Simulation summary

Zn$_5$Al$_2$ (P4/mbm); r2SCAN meta-GGA; zinc 3d density of states at the Fermi energy per eV per zinc atom: 0.011; aluminum 3p density of states at the Fermi energy per eV per aluminum atom: 0.31
Sr$_2$BiS$_4$ (Pbam); r2SCAN+rVV10; mean Bader charge on strontium atoms: 1.53 e; mean Bader charge on bismuth atoms: 1.43 e; mean Bader charge on sulfur atoms: -1.12 e